Computed values

1. an O vacancy with added Cl near the interface of amorphous HfO2 on amorphous SiO2, 2.7 Å into the amorphous HfO2 from interface 1: TASK (remark: one site in one model; one charge is only metastable; the glass itself may hold the carrier; the same calculation in HSE06 missed its lab check) +2/+1 trap level above the valence band edge of amorphous HfO2 -0.22 eV